Simulation summary

Q: What does r²SCAN+U give for TiMnCa₂O₆ (space group P2₁/c, monoclinic)?
A: The largest atomic moment is 2.55 μB, the magnetisation is 0.00 T and the lead of parallel spins over the best other order is -10 meV per magnetic atom.